{"formula": "stepped Rh(211) with one Rh atom at a depth of 2.2 Å replaced by Pt", "xc": "BEEF-vdW on rescaled rev-vdW-DF2 geometries", "remark": "the same calculation in rev-vdW-DF2 missed its lab check on pure metals", "substitutional formation energy E_form (Pt supplied by solid platinum, Rh removed to solid rhodium) [eV]": -0.03, "energy of segregation from the corresponding site 4.5 Å deep to this site (negative if favorable) [eV]": 0.01}
{"formula": "C substituting for one Ti atom 4.5 Å beneath the Si-terminated (021) surface of C49-TiSi2", "case": "axes a < c < b, C relaxes off the site", "xc": "r2SCAN+rVV10 on rescaled rev-vdW-DF2 geometries", "remark": "the same calculation in rev-vdW-DF2 missed its lab check on pure metals; the real surface would probably be partly covered by its own adatoms", "substitutional incorporation energy (C supplied by gaseous CH4 minus 2 H2, displaced Ti going to crystalline Ti) [eV]": 5.92}